First-principles data

| formula | symmetry | system | theory | calculated VBM–CBM gap [eV] | experimental value |
|---|---|---|---|---|---|
| Y2SeH4 | R-3m | - | HSEsol | 1.74 | - |
| TaMoZnPt | Pmmm | - | PBEsol+DMFT | 0.00 | - |
| WSc₂B₆ | P6/mmm | - | r2SCAN+rVV10 | 0.00 | - |
| RuLa₂Ca₂ | P4/mmm | - | GGA-PBEsol | 0.00 | - |
| Ca2Rh3Cd | R-3m | on the lattice of Ca2Rh3Zn | HSE | 0.00 | - |
| Al₃GaPt₄ | P4/mmm | - | SCAN | 0.00 | - |
| Cs₂NaKSe₂ | P4mm | - | GGA-PBEsol | 1.47 | - |
| Ga₂Hf₄CN | P-3m1 | lattice parameters set to Ti₄Ga₂CN values | HSE12s | 0.00 | - |
| VZrTa₁₀ | C2/m | - | HSE | 0.00 | - |
| B2 cobalt monosilicide | - | - | LDA (VWN) | 0.00 | - |
| Ag₃Zn₂Sr | P6/mmm | lattice parameters set to SrMg₂Ag₃ values | GGA-PBEsol | 0.00 | - |
| Na₂KP | Pmmn | - | GGA-PBEsol | 0.29 | - |
| BaO3 | Aea2 | - | mBJ | 4.91 | - |
| CuK₄RbSb₂ | R-3m | - | HSE | 1.35 | - |
| SC16 aluminium arsenide | - | lattice parameters set to GaAs values | M06-SX | 1.17 | unstrained AlAs (F-43m): band gap 2.16 eV (approximate) |
| Ba2Cd2Au4ZnCu | C222 | on the lattice of Ba2Cd2Au4ZnAg | OFR2 | 0.00 | - |